Calculated properties

Within r2SCAN on HSE06 geometries, Pt on a lattice site (PtGe) in diamond-cubic Ge (#227) (at the measured lattice, charge +1, spin 1/2, about C3v symmetry, nucleus: Pt with 4 Ge at 2.41 Å, part of the defect and with the most spin) (remark: transition-metal guests' couplings missed their lab check; sensitive to the k-mesh; much of the isotropic part may be the PAW potential's error; rough, as it's sensitive to the k-mesh; the orbital term is left out, and may be large; in a test radical the isotropic part was over 25% off the all-electron value) is found to have an isotropic ¹⁹⁵Pt hyperfine coupling a of -286 MHz.
Pt on Zn's site in wurtzite ZnO (P63mc) (charge -1, spin 1/2, about Cs symmetry, nucleus: Pt with 3 O at 2.04 to 2.29 Å and 2 Zn at 2.67 to 2.68 Å, part of the defect and with the most spin) was studied in PBEsol on HSE06 geometries (remark: transition-metal guests' couplings missed their lab check; much of the isotropic part may be the PAW potential's error; the orbital term is left out, and may be large), where its isotropic ¹⁹⁵Pt hyperfine coupling a equals 3582 MHz.